{"compound": "AuCaSr₂", "space_group": "Pnma", "system": "(010) surface, 20.6 Å thick film", "method": "HSE06 hybrid DFT", "density of states N(E) averaged over approximately E_F ± 0.2 eV [states/eV per atom]": 0.746}
{"compound": "ordered Ge₀.₅Si₃.₅C", "space_group": "R3m", "system": "neutral vacant Si site (site 2 of 7), cell size N_atoms = 30", "method": "HSE06 hybrid DFT", "density of states N(E) averaged over approximately E_F ± 0.4 eV [states/eV per atom]": 0.129}
{"compound": "Zn₇Ru₉Sb₈", "space_group": "Fm3̄m", "system": "Sn atom occupying a Sb lattice site (4-fold site), 1 of 8 replaced", "method": "HSE06 hybrid DFT", "substitution energy E_sub [eV]": 0.69}
{"compound": "Cu₂AgPS₄", "space_group": "Pmn2₁", "system": "Au atom occupying a P lattice site, 1 of 4 replaced", "method": "PET-OMat-S (machine-learned potential)", "substitution energy E_sub [eV]": 2.51}
{"compound": "ordered Mg₀.₅Zn₀.₅O", "space_group": "Pmma", "system": "(100) surface, 19.1 Å thick film", "method": "HSE06 hybrid DFT", "mean NN distance [Å]": 2.103, "height difference between the highest and lowest nuclei in the film [Å]": 17.02, "shortest interatomic contact [Å]": 2.064}
{"compound": "Ga₄Pt₆La", "space_group": "P6̄m2", "method": "MS-PBEl", "density of states N(E) averaged over approximately E_F ± 0.4 eV [states/eV per atom]": 0.407}
{"compound": "AlNb₂Sc", "space_group": "P4/mmm", "system": "Mg atom occupying a Sc lattice site, 1 of 8 replaced", "method": "HSE06 hybrid DFT", "substitution energy E_sub [eV]": 0.69}
{"compound": "SnGe₄Se₃Te₂", "space_group": "Cm", "system": "neutral Te-on-Ge antisite (site 4 of 4), 30-atom supercell, referenced to the pure elements", "method": "GGA-PBEsol", "formation energy E_f [eV]": 1.22}